Simulation summary

r2SCAN gives MoBeB (P63/mmc) a shear modulus G of 216.4 GPa and a modulus of elasticity of 509 GPa. r2SCAN gives MnCrN<sub>2</sub> (I-42d) a cell volume per atom of 11.0 Å³ per atom. r2SCAN gives Li<sub>2</sub>MgBeH<sub>6</sub> (P2<sub>1</sub>/m) a cell volume per atom of 8.4 Å³ per atom. r2SCAN predicts that Li<sub>8</sub>PtO<sub>6</sub> (R-3) has a magnetic moment per atom of 0.00 μB/atom. r2SCAN+D4 predicts that WO<sub>3</sub> (R3c) has a magnetic moment per atom of 0.00 μB/atom. PBE0 predicts that HeSiO2 (P3121) has a calculated smallest direct band-gap energy E<sub>g</sub>,dir of 9.97 eV, a crystal density of 2.56 g/cm^3 and a signed distance to the hull of all other phases (positive above) of 130 meV per atom. r2SCAN gives TiRhBi (F-43m) a crystal density of 9.88 g/cm^3, a signed distance to the hull of all other phases (positive above) of -60 meV per atom and an atomization energy per atom of 4.74 eV per atom. r2SCAN predicts that BaAlGe (I4<sub>1</sub>md) has a crystal density of 4.65 g/cm^3, a signed distance to the hull of all other phases (positive above) of 94 meV per atom, an atomization energy per atom of 3.65 eV per atom and a DOS(E<sub>F</sub>) of 0.59 per eV per atom. PET-MAD, harmonic (on a structure that the potential relaxed and DFT didn't) predicts that Ba<sub>2</sub>SrSnN (R-3m) has a frequency of the softest zone-centre optic mode with a machine-learning interatomic potential (negative when imaginary) of 40 cm⁻¹, a ML-potential frequency of the top Gamma-point phonon excluding the LO shift of 388 cm⁻¹, a lowest cell-doubling zone-boundary phonon frequency (MLIP, imaginary modes shown as negative) of 18 cm⁻¹, a largest imaginary phonon frequency from a machine-learning potential (given as negative, 0 if none) of 0 cm⁻¹, a highest phonon frequency from a machine-learned interatomic potential of 397 cm⁻¹ and a mean phonon frequency ⟨ω⟩ (MLIP) of 119 cm⁻¹. r2SCAN predicts that MgMn<sub>2</sub>Rh<sub>3</sub>O<sub>8</sub> (R-3m) has a magnetic moment per atom of 0.00 μB/atom. DD-r2SCANH with spin-orbit coupling predicts that PdSe6Cl2 (P21/c) has a calculated band gap E<sub>g</sub> of 2.06 eV. r2SCAN predicts that LiNiCrF<sub>6</sub> (R3) has a crystal density of 3.89 g/cm^3 and an atomization energy per atom of 4.49 eV per atom. r2SCAN gives Li<sub>3</sub>Cu (R-3m) a cell volume per atom of 15.2 Å³ per atom. r2SCAN+rVV10 gives CuZrF<sub>6</sub> (P-1) a calculated band gap E<sub>g</sub> of 1.19 eV. r2SCAN predicts that Ba<sub>4</sub>Mn<sub>2</sub>TiSiO<sub>12</sub> (R-3m) has a cell volume per atom of 12.7 Å³ per atom. r2SCAN+rVV10 gives ordered Cs<sub>0.5</sub>K<sub>0.5</sub>Au (Fm-3m) a bulk modulus K of 18 GPa. r2SCAN gives ScMgFe3Co (R3m) a cell volume per atom of 14.2 Å³ per atom. r2SCAN gives LaLu<sub>2</sub>Y<sub>2</sub>S<sub>5</sub> (I4/mmm) a ΔE<sub>f</sub> of -2.18 eV per atom. r2SCAN gives EuSeO3 (P21/m) (remark: the magnetic order is undecided) a maximum local magnetic moment of 6.75 μB, a μ<sub>0M</sub> of 1.10 T, a spin polarization ratio at the Fermi energy (absolute value) of 91 % and a magnetic energy difference ΔE = E<sub>other</sub> − E<sub>FM</sub> (lowest-energy other order) of 1 meV per magnetic atom. PBE predicts that Cs5GdO4 (Cm) has a maximum local magnetic moment of 6.73 μB, a μ<sub>0M</sub> of 0.27 T and a magnetic energy difference ΔE = E<sub>other</sub> − E<sub>FM</sub> (lowest-energy other order) of 0.0 meV per magnetic atom. r2SCAN+rVV10 gives 9R-BaMnO<sub>3</sub> a magnetic moment per atom of 0.00 μB/atom. r2SCAN+rVV10 predicts that AgHgSBr (Pmma) has a ΔE<sub>f</sub> of -0.36 eV per atom. r2SCAN gives Tl2CN2 (C2/m) a cell volume per atom of 22.7 Å³ per atom. r2SCAN predicts that Lu<sub>2</sub>Co<sub>3</sub>Al (R-3m) has a crystal density of 9.75 g/cm^3, a signed distance to the hull of all other phases (positive above) of 15 meV per atom, an atomization energy per atom of 4.71 eV per atom and a DOS(E<sub>F</sub>) of 0.67 per eV per atom.